We ran r2SCAN on the (10-17) surface of PrGeO (R-3m) and found that its surface energy is 0.88 J/m2.
We ran r2SCAN on the (331) face of InPt7 (Fm-3m) and found that its surface energy is 1.71 J/m2.
We ran r2SCAN+rVV10 on the (130) face of Hf4SrN6 (Cmcm) and found that its surface energy is 1.65 J/m2.
We ran r2SCAN on the (110) face of Ti2PbO6 (Pbcn) and found that its surface energy is 1.04 J/m2.
When the (22-1) face of In2AgAsTe2 (Cc) is calculated with r2SCAN+rVV10, the surface energy is 0.52 J/m2.
In experiments on Fe (bcc, Im-3m), the mean surface energy is 2.1 J/m². When the (111) surface of bcc Fe (Im-3m) is calculated with r2SCAN+rVV10, the surface energy is 3.09 J/m2.
When the (0001) face of GaBiTeO6 (P312) is calculated with r2SCAN (remark: may be polar), the surface energy is 2.17 J/m2.
We ran r2SCAN on the (001) face of Zn5Fe3 (P4/mmm) (remark: perhaps lowered by a distortion) and found that its surface energy is 0.99 J/m2.
We ran r2SCAN on the (301) surface of Ag6ZnIn2 (P42/mnm) and found that its surface energy is 0.74 J/m2.
When the (103) face of ordered AgIn0.5Ga0.5S2 (I-42m) is calculated with r2SCAN, the surface energy is 0.46 J/m2.
When the (0001) face of CsAs3O8 (P-3) is calculated with r2SCAN, the surface energy is 0.31 J/m2.
When the (10-14) face of CaGeSe2 (R-3m) is calculated with r2SCAN+rVV10, the surface energy is 0.41 J/m2.
When the (001) face of Cu3RbSe2 (C2/m) is calculated with r2SCAN, the surface energy is 0.34 J/m2.
We ran r2SCAN on the (010) face of HgSO4 (Pmn2_1) and found that its surface energy is 0.30 J/m2.
We ran r2SCAN on the (102) face of Co2Fe (P4/mmm) and found that its surface energy is 2.72 J/m2.
When the (013) face of SnPd4Sb3 (Imm2) is calculated with r2SCAN, the surface energy is 0.88 J/m2.
We ran r2SCAN on the (0001) face of WAl2O6 (P-31m) (remark: may be polar) and found that its surface energy is 5.79 J/m2.
When the (001) face of Zn3Ag4 (I4/mmm) is calculated with r2SCAN, the surface energy is 0.97 J/m2.
When the (311) surface of Cd6GeO8 (Fm-3m) is calculated with r2SCAN, the surface energy is 1.19 J/m2.
When the (11-24) face of AuKTe (P6_3/mmc) is calculated with r2SCAN+rVV10, the surface energy is 0.36 J/m2.
When the (20-3) face of SbAs3Te6 (P2_1/m) is calculated with r2SCAN+D4, the surface energy is 0.20 J/m2.
When the (100) face of Rb6Si10O23 (Amm2) is calculated with r2SCAN, the surface energy is 0.86 J/m2.
When the (11-20) surface of Ba3ZrRu2O9 (P63/mmc) is calculated with r2SCAN, the surface energy is 1.35 J/m2.
When the (110) surface of Hf4NiIr (I422) is calculated with r2SCAN, the surface energy is 2.09 J/m2.